Calculated properties

1. glassy InGaZnO4, O atom (bonded to 2 Ga and 1 Zn; 3.14 Å from the defect) at an O vacancy (charge 0; the missing O was bonded to 1 Ga and 3 Zn; nearest metals Zn at 1.7 Å, Zn at 1.8 Å, Ga at 1.8 Å, Zn at 2.6 Å and In at 3.4 Å): HSE06 on r2SCAN geometries (remark: such values missed their lab check; a learned potential made the glass) ¹⁷O NMR quadrupolar coupling parameter C_Q 4.59 MHz